Simulation summary

| crystal | symmetry | case | method | remark | result |
|---|---|---|---|---|---|
| titanium disulfide | P6₃/mmc | isolated sheet, 4 layers | r2SCAN | - | VBM depth below vacuum 6.52 eV |
| ordered Ga₀.₂Al₀.₈As | Imm2 | (100) surface, 4.1 Å film | RPBE | doubtful: it includes the strain energy of another functional's geometry | surface energy per unit area 0.49 J/m^2 |
| ordered InTe₀.₅Se₀.₅ | R3m | - | PBE+D3 | - | compression modulus 25 GPa |
| omeiite (OsAs₂) | - | substitutional Co impurity at the Os site (CoOs), under +0.5% of biaxial strain in the (010) plane, 1 in 8 | r2SCAN | - | cell spin magnetic moment 1 Bohr magnetons; highest spin moment of any atom 0.922 Bohr magnetons |